Computed values

Within optB88-vdW//rev-vdW-DF2, the surface reaction COOH_ads → CO_ads + OH_ads over Rh(100) (remark: the same calculation in rev-vdW-DF2 missed its lab check; the saddle is mainly another motion than the bond's breaking) is found to have a barrier height from the adsorbed reactant to the transition state of 0.53 eV.
Within rev-vdW-DF2, the decomposition of surface-bound (CH3)2NNH2 to surface-bound CH3N(CH2)NH2 and H on Ir(111) with 2.9 coadsorbed CH2CHCH2 per nm² (1.03 nm² cell) (remark: this method missed its lab check on clean surfaces' barriers; the layer rearranges into a higher form than its reference, and a lower one may exist) is found to have a barrier height from the adsorbed reactant to the transition state of 0.58 eV and a transition-state destabilisation relative to the clean surface, both energies referenced to the gas (positive = less stable) of 0.58 eV.
Within rev-vdW-DF2, the reaction SiH4* → SiH3* + H* on Si-terminated NbSi2(10-12) precovered with 5.2 I per nm² (1.53 nm² cell) (remark: this method missed its lab check on clean surfaces' barriers; the layer rearranges into a higher form than its reference, and a lower one may exist; the surface itself rearranges) is found to have a barrier height from the adsorbed reactant to the transition state of 0.19 eV.
the reaction Ru(C6H6)(tmm)* → Ru(CH2C(CH)CH2)(C6H6)* + H* on Ru(0001) precovered with 3.1 tmm per nm² (1.59 nm² cell, tmm: trimethylenemethane) was studied in optB88-vdW//rev-vdW-DF2 (remark: the same calculation in rev-vdW-DF2 missed its lab check on clean surfaces' barriers), where its barrier height from the adsorbed reactant to the transition state equals 2.27 eV and its ETS − E(gas-phase reactant) equals 1.55 eV.
splitting of chemisorbed AlCl2I into adsorbed AlClI and a chlorine adatom on Al-terminated Ni2Al3(10-11) was studied in optB88-vdW//rev-vdW-DF2 (remark: the same calculation in rev-vdW-DF2 missed its lab check), where its barrier height from the adsorbed reactant to the transition state equals 0.38 eV and its ETS − E(gas-phase reactant) equals -2.41 eV.
the surface reaction Mo(CH2CHCHCH2)2_ads → Mo(CH2CHCHCH2)_ads + CH2CHCHCH2_ads over Mo(110) was studied in rev-vdW-DF2 (remark: this method missed its lab check; the barrier may be too low, as DFT didn't follow the whole path; the barrier may be far too high, as the path may not begin at the reactant's lowest pose), where its barrier height from the adsorbed reactant to the transition state equals 0.76 eV.
Within RPBE//rev-vdW-DF2, the elementary step CH2* → CH* + H* on D0₂₃-type ZrAl3(110) with Al termination is found to have a barrier height from the adsorbed reactant to the transition state of 1.36 eV.
Within RPBE//rev-vdW-DF2, the reaction Al(hfac)I2* → Al(hfac)I* + I* on Al/Cu-terminated θ-CuAl2(101) (hfac: hexafluoroacetylacetonate) (remark: the reactant is unbound in this method, so this means little) is found to have a barrier height from the adsorbed reactant to the transition state of 0.05 eV.
Within r²SCAN+rVV10//rev-vdW-DF2, the reaction Co(Me-amd)2* → Co(CH3NC(CH3)NCH2)(Me-amd)* + H* on Co/Si-terminated CoSi(100) precovered with 2.6 Me-amd per nm² (1.56 nm² cell, Me-amd: N,N'-dimethylacetamidinate) (remark: the same calculation in rev-vdW-DF2 missed its lab check on clean surfaces' barriers; the surface itself rearranges; the energy of spin polarization is rev-vdW-DF2's; the layer rearranges into a higher form than its reference, and a lower one may exist; the slab's lower magnetic state isn't used; may be bound too weakly, as this method favours another spin) is found to have a barrier height from the adsorbed reactant to the transition state of 0.69 eV.
CH3CN* → CH2CN* + H* on the Ni/Si-terminated NiSi(010) surface (lattice parameters b < a < c) was studied in RPBE//rev-vdW-DF2, where its barrier height from the adsorbed reactant to the transition state equals 1.40 eV and its ETS − E(gas-phase reactant) equals 0.40 eV.
Al(N(CH3)2)2(Me-amd)* → Al(N(CH3)2)(Me-amd)* + N(CH3)2* on the Al/Ru-terminated RuAl(110) surface (Me-amd: N,N'-dimethylacetamidinate) was studied in RPBE//rev-vdW-DF2 (remark: the reactant is unbound in this method, so this means little), where its barrier height from the adsorbed reactant to the transition state equals 0.51 eV.
the dissociation of adsorbed RuH(PF3)2 into adsorbed RuH(PF3) and PF3 on the Ru/Si-terminated (110) surface of CsCl-structured RuSi bearing 12.3 Si atoms per nm² (0.97 nm² cell) was studied in rev-vdW-DF2 (remark: this method missed its lab check on clean surfaces' barriers; the surface itself rearranges), where its barrier height from the adsorbed reactant to the transition state equals 1.07 eV, its reverse activation energy relative to the separately adsorbed products equals 0.73 eV and its transition-state destabilisation relative to the clean surface, both energies referenced to the gas (positive = less stable) equals -0.38 eV.
Within RPBE//rev-vdW-DF2, the elementary step Al(C2H5)F* + * → AlF* + C2H5* on Al-terminated NiAl(100) is found to have a barrier height from the adsorbed reactant to the transition state of 0.61 eV.
Ti(CH3)2* → Ti(CH3)* + CH3* on the Si-terminated C49-TiSi2(021) surface (a < c < b) was studied in rev-vdW-DF2 (remark: this method missed its lab check; a bond is so stretched that an adsorbate may be little more than its pieces), where its barrier height from the adsorbed reactant to the transition state equals 0.01 eV.
Within r²SCAN+rVV10//rev-vdW-DF2, the reaction AlCpCl* → Al(Cp)* + Cl* on Al/Cu-terminated η2-CuAl(001) (axes b < c < a) (remark: the same calculation in rev-vdW-DF2 missed its lab check) is found to have a barrier height from the adsorbed reactant to the transition state of 0.36 eV.
Within optB88-vdW//rev-vdW-DF2, the reaction Si3H8* → SiH3SiH2* + SiH3* on Si-terminated PtSi(011) (axes b < a < c) precovered with 15.8 Si per nm² (1.58 nm² cell) (remark: the same calculation in rev-vdW-DF2 missed its lab check on clean surfaces' barriers; the search may have missed a lower arrangement of the layer) is found to have a barrier height from the adsorbed reactant to the transition state of 1.03 eV and an ETS − E(gas-phase reactant) of 0.37 eV.
the reaction Hf(N(CH3)2)4(NH2)* → Hf(N(CH3)2)4(NH)* + H* on Hf/N-terminated HfN(100) was studied in RPBE//rev-vdW-DF2, where its barrier height from the adsorbed reactant to the transition state equals 1.25 eV.